Computed values

* low-density a-InGaZnO4 (ρ = 5.53 g/cm³), O atom (bonded to 3 In and 1 Zn; 3.14 Å from the defect) at an O vacancy holding two H (charge +2; as one H on metal and a hydroxyl; the missing O was bonded to 1 In and 2 Ga; nearest metals Ga at 1.7 Å, In at 2.2 Å, Ga at 2.5 Å, Zn at 3.0 Å and Ga at 3.5 Å): LAK on r2SCAN geometries (remark: such values missed their lab check; a learned potential made the glass) ¹⁷O C_Q 1.46 MHz
* amorphous Ga2O3, O atom (bonded to 4 Ga; 3.59 Å from the defect) at interstitial H (charge -1; as H on metal; nearest metals Ga at 1.6 Å, Ga at 2.5 Å, Ga at 2.6 Å, Ga at 2.8 Å and Ga at 3.7 Å): HSE06 on r2SCAN geometries (remark: such values missed their lab check; a learned potential made the glass; usually not the lowest form at this charge; includes a lasting rearrangement of the glass) ¹⁷O C_Q -2.85 MHz